{"compound": "Pb5SSe2Te2", "space_group": "Immm", "system": "(010) surface plane, 9.3 Å thick layer", "method": "GGA-PBEsol", "E_vac − E_CBM [eV]": 3.93}